First-principles data

Cu2BaO4 (P4/mnc, tetragonal) was studied in r²SCAN+U, where its density ρ equals 4.95 g cm⁻³. Within r²SCAN, CoBO3 (P6322) is found to have a density ρ of 4.93 g cm⁻³, an energy above the lowest-energy combination of other phases of 146 meV atom⁻¹ and a cohesive energy per atom of 5.68 eV/atom. orthorhombic Y7O6F9 was studied in r²SCAN, where its density ρ equals 5.05 g cm⁻³, its energy above the lowest-energy combination of other phases equals 26 meV atom⁻¹ and its cohesive energy per atom equals 6.67 eV/atom. NF3 (Pa-3, cubic) was studied in rev-vdW-DF2, where its density ρ equals 1.89 g cm⁻³ and its energy above the lowest-energy combination of other phases equals -474 meV atom⁻¹. ZrHfCaN3 (P3m1, trigonal) was studied in r²SCAN, where its density ρ equals 7.70 g cm⁻³, its energy above the lowest-energy combination of other phases equals 12 meV atom⁻¹, its cohesive energy per atom equals 6.60 eV/atom and its DOS(EF) equals 0.18 per eV per atom. Within r²SCAN, Re2Nb3N4 (P6_3/mmc, hexagonal) is found to have a density ρ of 11.82 g cm⁻³, an energy above the lowest-energy combination of other phases of 66 meV atom⁻¹, a cohesive energy per atom of 6.84 eV/atom and a DOS(EF) of 0.14 per eV per atom. ScAsS3 (R-3, rhombohedral) was studied in vdW-DF-cx, where its density ρ equals 3.43 g cm⁻³ and its energy above the lowest-energy combination of other phases equals 101 meV atom⁻¹. Sn3PbO8 (P2, monoclinic) was studied in r²SCAN+rVV10, where its density ρ equals 7.84 g cm⁻³, its energy above the lowest-energy combination of other phases equals 19 meV atom⁻¹ and its cohesive energy per atom equals 4.73 eV/atom. Within r²SCAN+rVV10, PdBaF4 (Cmc2_1, orthorhombic) is found to have a density ρ of 5.54 g cm⁻³, an energy above the lowest-energy combination of other phases of 1 meV atom⁻¹ and a cohesive energy per atom of 4.51 eV/atom. Experimentally, PdBaF4 (KBrF4 type, I4/mcm) has a density of 5.17 g/cm³ (pycnometry). Within r²SCAN-L, β1-NiZn (P4/mmm) is found to have a density ρ of 8.74 g cm⁻³ and a DOS(EF) of 0.29 per eV per atom. Within r²SCAN, Mg7B10O2 (R-3m, rhombohedral) is found to have a density ρ of 2.84 g cm⁻³, an energy above the lowest-energy combination of other phases of 23 meV atom⁻¹, a cohesive energy per atom of 4.93 eV/atom and a DOS(EF) of 0.14 per eV per atom. Within r²SCAN, Ag4CaNa (F-43m, cubic) is found to have a density ρ of 6.44 g cm⁻³, an energy above the lowest-energy combination of other phases of 2 meV atom⁻¹, a cohesive energy per atom of 2.62 eV/atom and a DOS(EF) of 0.40 per eV per atom. TaAuAg2Te4 (P-42m, tetragonal) was studied in r²SCAN+rVV10, where its density ρ equals 7.33 g cm⁻³, its energy above the lowest-energy combination of other phases equals 9 meV atom⁻¹ and its cohesive energy per atom equals 3.77 eV/atom. Within r²SCAN, BaSO3 (R3m, rhombohedral) is found to have a density ρ of 4.28 g cm⁻³, an energy above the lowest-energy combination of other phases of 182 meV atom⁻¹ and a cohesive energy per atom of 4.97 eV/atom. When BaSO3 (monoclinic, P21/m) is measured, the density is 4.44 g/cm³ (298 K). Ti2N2F (C2/m, monoclinic) was studied in r²SCAN, where its density ρ equals 4.33 g cm⁻³, its energy above the lowest-energy combination of other phases equals 150 meV atom⁻¹, its cohesive energy per atom equals 6.14 eV/atom and its DOS(EF) equals 0.26 per eV per atom. Within r²SCAN, AlAuBe2O4 (P-3m1, trigonal) is found to have a density ρ of 7.09 g cm⁻³ and a cohesive energy per atom of 5.75 eV/atom.